{"formula": "TaSn₂S₆", "sg": "R3̄, #148", "case": "+1.5% shear, axes [112̄0] and [0001]", "xc": "hybrid DFT (HSE06)", "calculated band gap Eg [eV]": 0.00}
{"formula": "Sr₄IrAg₃", "sg": "R3̄m, #166", "xc": "hybrid DFT (HSE06)", "calculated band gap Eg [eV]": 0.00}